Calculated properties

[ωB97M-V//ωB97X-D3(BJ)] gas-phase dissociation RuMeF3 → RuF3 + CH3 (remark: not checked against measurements; a ground state's spin is unsure): bond dissociation energy (BDE) at 0 K = 2.02 eV
[DFT (r2SCAN)] a-InGaZnO4 (cooling rate 270 K/ps), O atom (bonded to 1 In and 2 Ga at 1.86 to 2.07 Å), undefected host, quenched structure no. 8 (remark: such values missed their lab check; a learned potential made the glass): NQCC C_Q for ¹⁷O = 5.62 MHz, quadrupolar asymmetry = 0.63
[transition-state theory on r2SCAN+rVV10] a-SiO2 (4.1 OH/nm²), reaction O-H* + MoOCl4 → O-MoOCl3* + HCl at a full inhibitor layer of trimethoxy(propyl)silane (bound by Si(nPr)(OMe)3 + H* → SiC5H13O2* + CH4O; 2.8 per nm²), 1.45 nm² supercell, gas pressure 10 Pa (remark: not checked against measurements; one patch of a glass that a learned potential made; the slab has a lower form; with estimated vibrations): log10(net TOF / s⁻¹) at 250 °C, without competing reactions = -24.1, log10(net TOF / s⁻¹) at 400 °C, without competing reactions = -19.0, log10(net TOF / s⁻¹) at 550 °C, without competing reactions = -15.7
[DFT (r2SCAN)] P42/nmc tetragonal HfO2 containing 12.5% titanium on the metal sites, no applied stress, one SQS realization with cell contents Hf28Ti4O64 (remark: the same calculation in r2SCAN+rVV10 missed its lab check; the tetragonal cell is distorted, and is tetragonal only on average): energy relative to the polar orthorhombic Pca2_1 phase = 33.6 meV per formula unit
[DFT (LDA)] tetragonal (P42/nmc) ZrO2 with Cd on 6.25% of the cation sites and compensating vacancies on 3.12% of the O sites, stress-free, one quasi-random Zr30Cd2O62 cell (remark: not checked against measurements): min(a_pc, b_pc, c_pc) = 5.043 angstrom, length of the middle pseudocubic axis = 5.049 angstrom, long-axis lattice parameter of the pseudocubic cell = 5.098 angstrom
[r2SCAN on r2SCAN+rVV10 geometries] a-Al2O3 (7.2 OH/nm²), C atom (bonded to 2 H, C and N; one of 2 alike) of intact adsorbed trimethyl(pyrrolidino)silane, surface concentration Γ = 0.90 nm⁻² (remark: one small patch, and a learned potential made the glass; the surface is metastable, as it has a lower form; a bond of the surface opens): ground-state q_Bader(C) = 0.22 e, final-state partial charge on C from Bader analysis, including the charge of the core hole = -0.82 e, number of electrons gained by the adsorbate on core-hole formation from Bader analysis, which overestimates the charge transfer = 0.09
[harmonic transition-state theory on rev-vdW-DF2] decomposition of chemisorbed or physisorbed CH4 to surface-bound CH3 and H on Al/Rh-terminated RhAl(110) (remark: this method missed its lab check on barriers): 200 °C forward rate constant, log10(k/s⁻¹) = 3.4, 300 °C forward rate constant, log10(k/s⁻¹) = 4.7, 400 °C forward rate constant, log10(k/s⁻¹) = 5.6, log10 of the reverse rate constant in s⁻¹ at 300 °C, per site at unit coverages = 7.9, log10 of the reactive sticking probability at 300 °C = -6.7
[PBE0-D3(BJ)] gas-phase reaction GeMe3(nPr) → GeHMe3 + propene (remark: not checked against measurements): ΔH_rxn at 298 K = 115.0 kJ mol⁻¹, ΔS(298 K, 1 bar) for the reaction = 161 J/(mol K)
[RPBE] the CsCl-type RuAl(110) / 3.2 O atoms per nm² / CsCl-type RuAl(110) junction, listed from the bottom up, close-packed rows parallel (remark: the same calculation in r2SCAN missed its lab check; an idealized interface): W_sep at the weakest cut = 2.95 J/m^2
[ωB97M-V/SMD//B3LYP-D4] breaking of the silicon-silicon bond in SiH(SiH3)2-SiH3 (a molecular model of silicon) by the NH2O⁻ ion in water, associative pathway, 3 additional explicit waters, etchant concentration 1 mol/L (remark: this method missed its lab check): gas-phase electronic contribution to the activation free energy at 25 °C = -52.7 kJ mol⁻¹, continuum solvation term of the activation Gibbs energy ΔG‡ at 25 °C = 69.7 kJ mol⁻¹, contribution of the zero-point energy change to the free energy of activation at 25 °C = -4.4 kJ mol⁻¹, thermal enthalpy component of the free energy barrier at 25 °C = 1.2 kJ mol⁻¹, entropic contribution (−TΔS‡) to the Gibbs free energy of activation at 25 °C = 51.4 kJ mol⁻¹
[DFT (r2SCAN)] fcc Ir (space group Fm-3m), B at an interstitial site, ground-state configuration along the migration path (remark: the same calculation in PBEsol missed its lab check): elastic dipole P, with P_ij = P δ_ij (positive for expansion of the host) = 20.4 eV
[r2SCAN+rVV10] chlorine-modified β-Si3N4(10-10), obtained from the clean surface by replacing 4.5 N/nm² with 3 Cl apiece, 1.32 nm² surface cell (remark: a rebuilt layer, which a real surface needn't reach; from a provisional projection): mean pre-modification ICOHP of the unbroken back bonds to N for a lifted surface Si atom that binds 2 added Cl = -8.59 eV, average ICOHP of the intact Si–N back bonds after modification for a lifted surface Si atom bonded to 2 added Cl = -7.65 eV
[optB88-vdW//rev-vdW-DF2] the reaction NH2* + NH* → NH3* + N* on Hf/N-terminated HfN(100) (remark: the same calculation in rev-vdW-DF2 missed its lab check; the program warned about an electronic state; the top lies below the separated reactants or products): transition-state energy relative to the separately adsorbed reactants = 1.20 eV
[B2GP-PLYP-D3(BJ)//ωB97X-D3(BJ)] gas-phase dissociation Ru(CO)2(CNMe) → Ru(CO)(CNMe) + CO, CNMe: methyl isocyanide (remark: not checked against measurements; a ground state's spin is unsure): bond dissociation energy (BDE) at 0 K = 1.94 eV
[DFT (PBEsol)] rock salt GaN with Sc on 20.8% of the cation sites, stress-free, one quasi-random Ga38Sc10N48 cell (remark: the same calculation in r2SCAN+rVV10 missed its lab check): total energy relative to the wurtzite structure = 505.0 meV per formula unit
[optB88-vdW//rev-vdW-DF2] cyclo-CCCH2CH2CCHCHCH2 adsorption structure on Rh(211) (remark: the same calculation in rev-vdW-DF2 missed its lab check): formation energy relative to CH4(g) and H2(g) = 7.09 eV
[ωB97X-D3(BJ)] gaseous ZrF4⁺, doublet, cation of: zirconium tetrafluoride: ZPE = 0.204 eV, lowest harmonic vibrational frequency = 68 cm^-1, highest normal-mode frequency (harmonic) = 773 cm^-1
[CCSD(T)//ωB97X-D3(BJ)] gas-phase dissociative electron attachment e⁻ + SeCl(OEt) → SeCl + OEt⁻ (remark: not checked against measurements): E_th (thermochemical, 0 K) = 0.76 eV
[hybrid DFT (HSE06)] vacant N site near the interface of Si3N4 on both polar faces of GaN, 1.4 Å into GaN from interface 1, Ga-face GaN (0001) / Si3N4, 4-fold Ga coordination (remark: one site in one model; this method missed its lab check): isotropic Ga-69 hyperfine coupling constant of the atom with the largest spin density, charge state +2 = 62.2 MHz
[harmonic transition-state theory on optB88-vdW//rev-vdW-DF2] reaction TiI4* + Si* → TiI3* + SiI* on Si/Ti-terminated C54-TiSi2(131) (axes a < b < c) (remark: the same calculation in rev-vdW-DF2 missed its lab check on barriers; close to its periodic image, so may depend on the cell's size): common logarithm of the rate constant of the forward reaction in s⁻¹ per site, at 200 °C and unit coverages = 0.7, common logarithm of the rate constant of the forward reaction in s⁻¹ per site, at 300 °C and unit coverages = 2.7, common logarithm of the rate constant of the forward reaction in s⁻¹ per site, at 400 °C and unit coverages = 4.2
[B2GP-PLYP-D3(BJ)//ωB97X-D3(BJ)] gas-phase ion-pair formation e⁻ + Mg(NH2)(OtBu) → Mg(OtBu)⁺ (rearranged) + NH2⁻ + e⁻ (remark: not checked against measurements): E_th (thermochemical, 0 K) = 9.97 eV
[scalar-relativistic PBE0] isolated neutral Ar–Co atom pair, lowest-lying state found, measured from the free-atom dissociation limit (remark: not checked against measurements): potential energy of interaction with the atoms 0.5 Å apart = 934.3 eV, potential energy of interaction with the atoms 0.6 Å apart = 522.9 eV, potential energy of interaction with the atoms 0.7 Å apart = 285.7 eV, potential energy of interaction with the atoms 0.8 Å apart = 164.1 eV, potential energy of interaction with the atoms 0.9 Å apart = 100.5 eV, potential energy of interaction with the atoms 1 Å apart = 65.08 eV
[hybrid DFT (HSE06)] bixbyite In2O3 (space group Ia-3), vanadium (V, which isn't a vacancy) on In's site, on the In site with 6 O neighbours at a mean 2.19 Å, net spin 1 μB at charge +1 and 2 μB at charge 0 (remark: the carrier changes its orbital on the way; the host also self-traps holes; from an extrapolated curve; such barriers missed their lab check, and real ones can be far lower): classical hole capture barrier at charge 0 from the configuration coordinate diagram = 0.34 eV, Marcus hole-capture barrier, q = 0 = 0.32 eV
[DFT (r2SCAN)] amorphous In-Ga oxide (In:Ga = 1:5), Ga atom (bonded to 4 O and 1 H; to 5 O without the defect; 1.89 Å from the defect) at an O vacancy holding one H (charge -1; as H on metal; the missing O was bonded to 3 Ga; nearest metals Ga at 1.6 Å, In at 1.8 Å, Ga at 2.1 Å, Ga at 3.1 Å and Ga at 3.4 Å) (remark: such values missed their lab check; a learned potential made the glass; metals trap two of the electrons, and in HSE06 such forms are almost never as stable as charge +1): ⁷¹Ga C_Q = -27.1 MHz, quadrupolar asymmetry = 0.77
[PBEsol ΔSCF on r2SCAN+rVV10 geometries] clean NiAl(110) surface, C atom (in C4F4; bonded to 2 C, and to Ni and Al of the surface) of reacted hexafluorobutadiene (split into 2 × F (on Al) and C4F4 (on Al and Ni)), surface concentration Γ = 1.08 nm⁻² (remark: not checked against measurements; other products may be lower): core-level C 1s binding-energy shift (relative to C bonded to 2 C and F in gaseous C4F6, after adding the adsorbate-free surface's work function) = -4.96 eV
[transition-state theory on rev-vdW-DF2//r2SCAN+rVV10] clean Mo(110) surface, reaction MoOCl4 → MoOCl3* + Cl* at a full inhibitor layer of 3-hexyne (bound by hexyne → C6H9* + ½ H2; 3.3 per nm²), less one molecule per cell,, 1.54 nm² supercell, gas pressure 10 Pa (remark: not checked against measurements; an upper limit; with estimated vibrations): base-10 logarithm of the reactive sticking coefficient, 400 °C = 0.0
[harmonic transition-state theory on RPBE//rev-vdW-DF2] cyclo[CH2CH2CH2CH2CH]_ads → cyclo[CH2CH2CH2CHCH]_ads + H_ads at the Co/Si-terminated CoSi2(110) surface: 200 °C forward rate constant, log10(k/s⁻¹) = 7.0, 300 °C forward rate constant, log10(k/s⁻¹) = 8.1, 400 °C forward rate constant, log10(k/s⁻¹) = 8.9, log10 of the reverse rate constant in s⁻¹ at 300 °C, per site at unit coverages = 6.5
[rev-vdW-DF2] decomposition of surface-bound SiI2CH3 to surface-bound CH3 and SiI2 on silicon-terminated NbSi2(10-12) (remark: this method missed its lab check): energy barrier for the surface reaction from the adsorbed initial state = 1.12 eV
[RPBE//rev-vdW-DF2] *MoO(NH)Cl → *MoOCl + *NH on β-Mo2N(001) (Mo/N-terminated) (remark: this method puts whole depositions too far uphill): reaction energy relative to isolated adsorbed species, without coadsorbate interactions = -0.26 eV
[r2SCAN+rVV10] polar orthorhombic (Pca21) ZrO2 with S on 6.25% of the anion sites, unstrained Zr32O60S4 supercell (remark: not checked against measurements): one third of the trace of the optical dielectric tensor = 5.54
[transition-state theory on HSE06-D3(BJ)//r2SCAN+rVV10] Cu native-oxide surrogate, Cu2O(100) with 5.6 bridging OH per square nanometer, reaction O-H* + HfCp(NMe2)3 → O-Hf(C5H5)(NMe2)2* + HNMe2 (HfCp(NMe2)3 = (cyclopentadienyl)tris(dimethylamido)hafnium), 1.43 nm² supercell, gas pressure 10 Pa (remark: r2SCAN+rVV10 missed its lab check on sticking probabilities): log10(net TOF / s⁻¹) at 150 °C, without competing reactions = 4.1, log10(net TOF / s⁻¹) at 250 °C, without competing reactions = 4.1, log10(net TOF / s⁻¹) at 350 °C, without competing reactions = 3.9, log10(net TOF / s⁻¹) at 450 °C, without competing reactions = 3.3
[transition-state theory on rev-vdW-DF2//r2SCAN+rVV10] clean Ru(0001) surface, reaction Hf(OtBu)4 → Hf(OtBu)3* + OtBu* (Hf(OtBu)4 = tetrakis(tert-butoxo)hafnium) at a full inhibitor layer of butanal (bound by butanal → C4H7O* + ½ H2; 3.8 per nm²), less one molecule per cell,, 1.57 nm² supercell, gas pressure 10 Pa (remark: not checked against measurements; an unconfirmed saddle; the inhibitors move aside, over an unknown barrier; with estimated vibrations): lg(k/s⁻¹) for the reaction starting from the adsorbed state, 250 °C = -11.5